DFT results

Compound & Case & Theory & Remark & Bulk-referenced electron affinity (average of the two surfaces) [eV] \\
\hline
free-standing HfO₂ slab (parent phase: polar orthorhombic Pca21, orientation: (110), cation layers: 8) & polar axis c, with 3 HF taken up on each face per 36 Å² cell & one-shot HSE06 on r2SCAN+rVV10 orbitals and geometries & not checked against measurements; sensitive to the arrangement of H; the k-mesh can miss a band edge & 2.38 \\